Simulation summary

crystal & symmetry & functional & density of states within about 0.2 eV of the Fermi level [states/eV per atom] & mean Fermi velocity [10⁵ m/s] \\
\hline
AlRu$_{2}$W & No. 225 & r²SCAN+SOC & 0.977 & 2.268 \\